Task: estimate the r2SCAN+rVV10 result for the point defect Ni_Mn (next to 4 Al and 8 Mn) in Mn2FeAl (P4mm) (1 in 16).
Answer: N(E) within ~0.4 eV of EF 0.675 states/eV per atom, spin polarisation in the vicinity of the Fermi level -31.79 %, net spin magnetic moment per cell 70.29 μ_B and maximum site-projected spin moment 3.652 μ_B

Q: What does r²SCAN give for Ag3Cl5 (C2/m)?
A: The N(E) within ~0.4 eV of EF is 0.380 states/eV per atom.

Task: estimate the r²SCAN result for the point defect N_C (site 4 of 5) in NbWSi3C5 (P3m1) (1 in 20).
Answer: N(E) within ~0.4 eV of EF 0.301 states/eV per atom

Q: What does r²SCAN give for TiVWMn (F-43m)?
A: The N(E) within ~0.4 eV of EF is 1.092 states/eV per atom.

Q: What does HISS give for the point defect Cu_Rh (site 3 of 3) in Ru5Rh3Pt2 (P3m1) (16.7% Cu)?
A: The N(E) within ~0.4 eV of EF is 0.764 states/eV per atom.

Q: What does r²SCAN give for the neutral point defect Vac_Pd in Zr3Pd2Zn7 (C2/m) (36-atom cell)?
A: The N(E) within ~0.4 eV of EF is 0.758 states/eV per atom.

Task: estimate the LDA result for LaMo2Si2C (P4/mmm).
Answer: N(E) within ~0.4 eV of EF 0.533 states/eV per atom

Q: What does vdW-DF-cx give for the point defect Ag_Pd in delta-Pd2Al3 (1 in 18)?
A: The N(E) within ~0.4 eV of EF is 0.238 states/eV per atom.

Q: What does HSE give for the neutral point defect Hf_Au in HfPd2Au (P4/mmm) (32-atom cell)?
A: The N(E) within ~0.4 eV of EF is 0.327 states/eV per atom.

Task: estimate the optB88-vdW result for Ta3Nb3PdPt (R3).
Answer: N(E) within ~0.4 eV of EF 1.040 states/eV per atom

Q: What does mBEEF give for the point defect As_Sb in Hf4AlC2Sb (P-6m2) (1 in 4)?
A: The N(E) within ~0.4 eV of EF is 0.357 states/eV per atom.

Q: What does r²SCAN give for the neutral point defect Sc_Pt (next to 12 Pt) in ScPt7 (Fm-3m) (32-atom cell)?
A: The N(E) within ~0.4 eV of EF is 0.883 states/eV per atom.